hybrid DFT (HSE06) gives neutral Va$_{\mathrm{Ga}}$ (next to 1 As, 2 P and 1 Sb) in orthorhombic AsGa$_{8}$P$_{6}$Sb [Amm2, no. 38] (supercell size: 32 atoms, reference: pure elements) (remark: doubtful: it includes the strain energy of another functional's geometry) a defect formation enthalpy ΔH$_{f}$ of 3.38 eV.
r2SCAN+D3(BJ) gives Sr2SnO4 [Cmce] an atomic volume of 14.7 A^3/atom.
MS-PBEl predicts that the (001) face of cubic Ba$_{2}$P [Fd$\bar{3}$m, no. 227] (13.1 Å thin film) (remark: doubtful: it includes the strain energy of another functional's geometry) has a surface energy per unit area of 0.27 J/m^2.
SG4 gives a nanosheet of monoclinic NbS$_{8}$Se$_{2}$W$_{4}$ [Cm, no. 8] (thickness 1 layer) an E$_{vac}$ − E$_{F}$ of 5.49 eV.
HISS+SOC predicts that tetragonal Al$_{2}$LaSc$_{2}$ [P4/mbm, no. 127] has an electronic density of states near the Fermi level (within about 0.2 eV) of 0.570 states/eV per atom.
DFT-PBEsol predicts that Ag$_{\mathrm{Cu}}$ (site 1 of 5) in trigonal AuBi$_{3}$Cu$_{5}$Sn$_{3}$ [P3m1, no. 156] (site fraction 1/15) has an electronic density of states near the Fermi level (within about 0.4 eV) of 0.391 states/eV per atom.
hybrid DFT (HSE06) predicts that neutral O$_{\mathrm{i}}$ in monoclinic S$_{3}$TeZn$_{4}$ [Cm, no. 8] (supercell size: 32 atoms, reference: pure elements) has a defect formation enthalpy ΔH$_{f}$ of -0.04 eV.
PBEsol+DMFT gives orthorhombic B$_{2}$Co$_{5}$Si [Fmmm, no. 69] a long-time d-shell moment in the paramagnet (maximum over sites) of 0.393 μB and a maximum equal-time d-shell moment of 1.461 μB.